When Ba4SO3 in #64 is calculated with DFT-HSE06, the mixing enthalpy with respect to P63/mmc BaO and P63/mmc BaS is 110.2 meV per atom.